First-principles data

Q: What does DFT (LDA) give for Cu2ZnSiO4 (#12) (remark: doubtful)?
A: The harmonic average of the effective mass of holes over crystal directions is 2.023 mₑ.

Task: estimate the DFT (PBEsol) result for HgGa4P4S (#160).
Answer: harmonic average of the effective mass of holes over crystal directions 0.207 mₑ

Q: What does DFT (r2SCAN) give for NaLi2PBr6 (#148) (remark: doubtful)?
A: The harmonic average of the effective mass of holes over crystal directions is 2.947 mₑ.

Q: What does DFT (PBEsol) give for magnesium orthogermanate (#70)?
A: The harmonic average of the effective mass of holes over crystal directions is 1.473 mₑ, the isotropic shear modulus μ (Hill approximation) is 53.03 GPa, the Hill Young's modulus EH is 138.1 GPa, the Poisson's ratio νH in the Hill approximation is 0.302 and the aggregate compressional wave velocity VP is 6.883 km/s.
In experiments on Mg2GeO4 (olivine structure, Pnma), the longitudinal speed of sound is 7.4 km/s (polycrystal, bulk density 3.97 g/cm3). In experiments on Mg2GeO4 (spinel, Fd-3m), the shear modulus is 110 GPa (single crystal, 298 K).

Q: What does DFT (r2SCAN) give for ScSeF (Cmcm)?
A: The harmonic average of the effective mass of holes over crystal directions is 0.521 mₑ, the isotropic shear modulus μ (Hill approximation) is 36.45 GPa, the Hill Young's modulus EH is 93.03 GPa, the highest Γ-point phonon frequency of the simulation cell is 526.1 cm⁻¹, the Poisson's ratio νH in the Hill approximation is 0.276 and the aggregate compressional wave velocity VP is 5.214 km/s.

Q: What does r²SCAN+SOC give for Sc2YGaN4 (C2/m)?
A: The harmonic average of the effective mass of holes over crystal directions is 0.466 mₑ.

Q: What does mBJ give for Ba2GaTaO6 (Fm-3m) (remark: doubtful)?
A: The harmonic average of the effective mass of holes over crystal directions is 1.443 mₑ.

Task: estimate the DFT (r2SCAN) result for In2Si2S3O3 (P1).
Answer: harmonic average of the effective mass of holes over crystal directions 1.006 mₑ